DFT results

optB88-vdW//rev-vdW-DF2 predicts that the reaction HiPr-amd* → iPr-amd* + H* on Al-terminated θ-CuAl2(001) (HiPr-amd: N,N'-diisopropylacetamidine, iPr-amd: N,N'-diisopropylacetamidinate) (remark: the same calculation in rev-vdW-DF2 missed its lab check) has a barrier height from the adsorbed reactant to the transition state of 1.14 eV and an E_TS relative to the gas-phase reactant of -0.87 eV. r2SCAN+rVV10//rev-vdW-DF2 gives the reaction CH3C(CH2)C(CH3)CH3* → dmbd* + H* on Ru(10-11) (dmbd: 2,3-dimethylbutadiene) (remark: the same calculation in rev-vdW-DF2 missed its lab check) a barrier height from the adsorbed reactant to the transition state of 0.10 eV.